Pb2TiSnO6 (P4/mmm) by DFT-LDA → formation energy -2.16 eV/atom
MgZnSi2O6 (R3) by rigid-ion Morse (force field) → Hill-averaged shear modulus GH 78.41 GPa, Hill Young's modulus EH 207.3 GPa, C11 369.4 GPa, C12 160.0 GPa, C13 82.23 GPa, C33 364.1 GPa